Simulation summary

Crystal  System  Theory  Remark  E_seg at the most favorable segregation site, relative to a substitutional site in bulk Cu (negative if bound) [eV]
Al solute at the Σ9 (111)/(-1-15)[1-10] asymmetric tilt GB in fcc Cu  one solute atom per 1.00 nm²  RPBE  the same calculation in r2SCAN missed its lab check  -0.09